First-principles data

O2Si (space group P3121), α-quartz structure, in tension along [2-1-10], other stresses relaxed by GGA-PBEsol → σ_true (tension, ε = 15%) 17.0 GPa, σ_true (tension, ε = 17.5%) 20.7 GPa, σ_true (tension, ε = 20%) 24.4 GPa, σ_true (tension, ε = 22.5%) 28.0 GPa, σ_true (tension, ε = 25%) 31.8 GPa, σ_true (tension, ε = 27.5%) 35.3 GPa
one Pd adatom on free-standing monolayer 1H-MoS2 with three vacant S columns around one ring by rev-vdW-DF2 on r²SCAN+rVV10 geometries (remark: the same calculation in r2SCAN+rVV10 missed its lab check) → E_b at the lowest-energy site, relative to the free atom (positive = bound) 4.64 eV, saddle-point energy for permeation relative to the free atom -2.99 eV, energy at the global minimum site vs. adatom on the pristine sheet -2.29 eV, transition-state energy for passing through the sheet, relative to an adatom on the pristine sheet -0.65 eV
bare Cu(111), methanethiol adsorbed, 0.88 nm² cell, gas at 10 Pa by transition-state theory on optB88-vdW//r²SCAN+rVV10 (remark: not checked against measurements) → lg θ_eq for molecular adsorption at 250 °C, with no reactions considered -5.6
atomic boron adsorbed as a layer on Ru(10-11), 0.93 nm² cell by RPBE//rev-vdW-DF2 → E_form per adsorbate (mean, 1.1 nm⁻², reference states BH3(g), H2(g)) -1.93 eV, E_form per adsorbate (mean, 4.3 nm⁻², reference states BH3(g), H2(g)) -1.73 eV, E_form per adsorbate (mean, 7.6 nm⁻², reference states BH3(g), H2(g)) -1.52 eV, E_form per adsorbate (mean, 11.9 nm⁻², reference states BH3(g), H2(g)) -1.32 eV, E_form per adsorbate (mean, 15.1 nm⁻², reference states BH3(g), H2(g)) -1.24 eV, E_form per adsorbate (mean, 17.3 nm⁻², reference states BH3(g), H2(g)) -1.21 eV
underdense amorphous InGaZnO4 of density 5.53 g/cm³, Ga atom (bonded to 4 O; 3.43 Å from the defect) at interstitial H (charge -1; as H on metal; nearest metals In at 1.7 Å, Ga at 2.9 Å, In at 2.9 Å, Ga at 3.4 Å and Ga at 3.5 Å) by r²SCAN (remark: such values missed their lab check; a learned potential made the glass; usually not the lowest form at this charge; includes a lasting rearrangement of the glass; the sign means little, as η is near 1) → ⁷¹Ga quadrupole coupling constant (C_Q) 15.8 MHz, electric field gradient asymmetry parameter 0.97
gas-phase reaction Pb(OEt)2 → Pb(OH)(OEt) + C2H4 by ωB97M(2)//PBE0-D3(BJ) (remark: not checked against measurements) → ΔrH(298 K) 55.5 kJ mol⁻¹
CH2CC adsorbed on the Mo (111) facet by rev-vdW-DF2 → net adsorbate charge (Bader partitioning of the electron density) -1.63 e, work function change upon adsorption at one adsorbate per 1.2 nm² -0.01 eV, wavenumber of the stiffest harmonic adsorbate mode 3023 1/cm
amorphous MoO3 surface bearing 4.1 OH groups per square nanometer, a model of the native oxide on Mo metal, reaction O-H* + HfCl4 → O-HfCl3* + HCl at a full inhibitor layer of butylphosphonic acid (bound by BuPO3H2 + OH* → PC4H10O3* + H2O; 3.4 per nm²), less one molecule per cell,, 1.46 nm² cell by rev-vdW-DF2//r²SCAN+rVV10 (remark: not checked against measurements; from a constrained structure, not a true saddle; one patch of a glass that a learned potential made; the reference layer relaxed to a lower form) → E_TS relative to the separated reactants -0.56 eV, energy barrier with respect to the adsorbed state 0.42 eV, E_TS(inhibited) − E_TS(uninhibited), each at its best site -0.07 eV